Computed values

α-cristobalite SiO2(101) with 4.9 Q³ silanols/nm², C atom (in C5MoO5; bonded to O and Mo; C-O 1.15 Å, C-Mo 1.96 Å) of the adsorbed product of the step Mo(CO)6 → Mo(CO)5* + CO, coverage 0.61 per nm² by HSE06 ΔSCF on r2SCAN+rVV10 geometries (remark: its lab check passed, but had no case like this; the product may have lower forms) → BE(C 1s) relative to E_vac of the surface prior to adsorption (single-line experimental calibration) 292.11 eV